DFT results

[PBEsol] ordered BaAgI0.5Br2.5 in Cm: incompressibility = 23 GPa
[SevenNet-l3i5 (machine-learned potential)] Mg1 Mo2 Pt3 in P4/mmm: incompressibility = 195 GPa
[PBEsol] Co2Al2SnSi in Imma: incompressibility = 126 GPa
[Stillinger-Weber (force field)] Cd5HgSe4Te2 in P3m1: incompressibility = 48 GPa